{"formula": "SrTiN2", "sg": "P4/nmm", "case": "electron transport", "xc": "r²SCAN+SOC", "remark": "The undoped crystal's own electrons and holes change the coefficient by 10 μV/K or more up to 10¹⁸ per cm³ at 900 K, and the second set's often at heavier doping and lower temperature too. Those values hang on the gap, and on giving electrons and holes the same relaxation time. r2SCAN usually makes a gap too narrow. HSE06 gives these bands a gap of 1.94 eV", "thermopower S with 1e+18 carriers/cm³ at 900 K [uV/K]": -549, "thermopower S with 1e+19 carriers/cm³ at 900 K [uV/K]": -362, "thermopower S with 1e+20 carriers/cm³ at 900 K [uV/K]": -167}
{"formula": "Y(CN2)F", "sg": "Cmcm", "case": "calculated at 600 K", "xc": "DFT (r2SCAN)", "a-axis phonon thermal conductivity κ_ph [W/m·K]": 4.5, "κ_L,b [W/m·K]": 2.6, "κ_L along c [W/m·K]": 3.3}